{"compound": "C-type Y2O3", "system": "Ge_Y-Ge_Y, charge +1, spin 1/2, on the Y site with 6 O at a mean 2.28 Å and the Y site with 6 O at a mean 2.28 Å, about C1 symmetry, nucleus: Y with 6 O at 2.22 to 2.48 Å, 3.69 Å from the atom with the most spin", "method": "HSE06", "remark": "this charge is never the stable one", "atomic spin population (Voronoi partitioning) [electrons]": 0.007, "PAW-sphere s spin population of the atom [electrons]": 0.001, "atomic p spin population ρp (PAW sphere) [electrons]": 0.004, "d-orbital spin population in the atom's PAW sphere [electrons]": 0.006, "f-electron spin density integrated over the atomic PAW sphere [electrons]": 0.001}
{"compound": "Si", "system": "Fe_i-Au_Si, charge 0, spin 3/2, about Cs symmetry, nucleus: Si with 3 Si at 2.33 to 2.34 Å, 1 Au at 2.42 Å and 1 Fe at 2.91 Å, 2.91 Å from the atom with the most spin", "method": "PBEsol on HSE06 geometries", "remark": "another electronic state than HSE06's; not a gapped ground state in this method", "atomic spin population (Voronoi partitioning) [electrons]": 0.074}
{"compound": "Ge", "system": "Ta_Ge, at the measured lattice, charge -1, spin 1, about Td symmetry, nucleus: Ta with 4 Ge at 2.52 Å, part of the defect and with the most spin", "method": "DD-PBE0 on HSE06 geometries", "atomic spin population (Voronoi partitioning) [electrons]": 1.310}
{"compound": "theta-Al2O3", "system": "H_i-Si_Al, charge +1, spin 1/2, on the Al site with 4 O at a mean 1.77 Å, about C1 symmetry, nucleus: Si with 4 O at 1.66 to 1.70 Å, part of the defect, 1.92 Å from the atom with the most spin", "method": "PBEsol on HSE06 geometries", "remark": "this charge is never the stable one", "atomic spin population (Voronoi partitioning) [electrons]": 0.056}
{"compound": "m-HfO2", "system": "Y_Hf-F_O, charge +1, spin 1/2, on the O site with 3 Hf at a mean 2.08 Å, about C1 symmetry, nucleus: F with 2 Hf at 2.11 to 2.26 Å and 1 Y at 2.23 Å, part of the defect, 2.82 Å from the atom with the most spin", "method": "PBEsol on HSE06 geometries", "atomic spin population (Voronoi partitioning) [electrons]": 0.002}
{"compound": "hexagonal La2O3", "space_group": "P-3m1", "system": "Zr_La-Y_La, charge 0, spin 1/2, about Cs symmetry, nucleus: Y with 6 O at 2.25 to 2.41 Å, part of the defect, 3.95 Å from the atom with the most spin", "method": "r2SCAN on HSE06 geometries", "remark": "this charge is never the stable one", "atomic spin population (Voronoi partitioning) [electrons]": 0.004}
{"compound": "4H-SiC", "system": "complex of the hydrogen interstitial and a vanadium dopant on a silicon site, 4H polytype, charge 0, spin 1, on the quasi-cubic site of Si, about Cs symmetry, nucleus: Si with 4 C at 1.85 to 1.93 Å, 2.76 Å from the atom with the most spin", "method": "r2SCAN on HSE06 geometries", "atomic spin population (Voronoi partitioning) [electrons]": 0.018}
{"compound": "AlN", "system": "Si_Al-Hf_Al, charge +1, spin 1/2, about C1 symmetry, nucleus: Hf with 5 N at 2.02 to 2.76 Å, part of the defect and with the most spin", "method": "PBEsol on HSE06 geometries", "remark": "sensitive to the k-mesh", "atomic spin population (Voronoi partitioning) [electrons]": 0.402}
{"compound": "InP", "system": "H_i-v_P, charge +1, spin 1/2, about Cs symmetry, nucleus: P with 4 In at 2.56 Å, 6.54 Å from the atom with the most spin", "method": "HSE06", "remark": "this charge is never the stable one", "atomic spin population (Voronoi partitioning) [electrons]": 0.013, "PAW-sphere s spin population of the atom [electrons]": 0.001, "atomic p spin population ρp (PAW sphere) [electrons]": 0.006}
{"compound": "tetragonal GeO2", "system": "Hg_Ge, charge 0, spin 1, about D2h symmetry, nucleus: Hg with 6 O at 2.06 to 2.08 Å, part of the defect and with the most spin", "method": "PBEsol on HSE06 geometries", "atomic spin population (Voronoi partitioning) [electrons]": 0.501}
{"compound": "monoclinic ZrO2", "space_group": "P21/c", "system": "Ir on Zr's site, charge +2, spin 3/2, about C1 symmetry, nucleus: Zr with 7 O at 2.03 to 2.42 Å, 3.4 Å from the atom with the most spin", "method": "r2SCAN on HSE06 geometries", "atomic spin population (Voronoi partitioning) [electrons]": 0.005}
{"compound": "beta-Si3N4", "space_group": "P63/m", "system": "Sc on Si's site, charge 0, spin 1/2, about Cs symmetry, nucleus: Si with 4 N at 1.73 to 1.75 Å, 3.33 Å from the atom with the most spin, mean of 4 alike", "method": "PBEsol on HSE06 geometries", "atomic spin population (Voronoi partitioning) [electrons]": 0.001}
{"compound": "diamond (C)", "system": "O_C-Mg_C, charge -1, spin 1/2, about Cs symmetry, nucleus: C with 4 C at 1.48 to 1.55 Å, 1.48 Å from the atom with the most spin, mean of 2 alike", "method": "r2SCAN on HSE06 geometries", "atomic spin population (Voronoi partitioning) [electrons]": -0.005}
{"compound": "α-quartz SiO2", "space_group": "P3221", "system": "Tc on Si's site, charge -1, spin 2, about C2 symmetry, nucleus: Tc with 4 O at 1.93 to 1.97 Å, part of the defect and with the most spin", "method": "r2SCAN on HSE06 geometries", "atomic spin population (Voronoi partitioning) [electrons]": 3.222}
{"compound": "monoclinic Ga2O3", "system": "Rh_Ga, charge +1, spin 1/2, on the Ga site with 6 O at a mean 2.00 Å, about Cs symmetry, nucleus: Rh with 6 O at 1.93 to 2.03 Å, part of the defect and with the most spin", "method": "HSE06", "atomic spin population (Voronoi partitioning) [electrons]": 0.703, "PAW-sphere s spin population of the atom [electrons]": 0.003, "atomic p spin population ρp (PAW sphere) [electrons]": 0.002, "d-orbital spin population in the atom's PAW sphere [electrons]": 0.690}
{"compound": "zircon-type HfSiO4", "system": "Fe_Hf, charge 0, spin 3, about C1 symmetry, nucleus: Fe with 6 O at 1.99 to 2.14 Å, part of the defect and with the most spin", "method": "r2SCAN on HSE06 geometries", "remark": "the ground state is unsure", "atomic spin population (Voronoi partitioning) [electrons]": 4.252}